First-principles data

amorphous InGaZnO4, O atom (bonded to 1 In, 1 Ga and 1 Zn; 3.10 Å from the defect) at an O vacancy (charge 0; the missing O was bonded to 1 In and 2 Ga; nearest metals Ga at 1.9 Å, In at 2.2 Å, Ga at 3.0 Å, In at 3.0 Å and Zn at 3.5 Å) by DFT (r2SCAN) (remark: such values missed their lab check; a learned potential made the glass; includes a lasting rearrangement of the glass) → ¹⁷O quadrupole coupling constant (C_Q) 5.24 MHz, quadrupolar asymmetry 0.26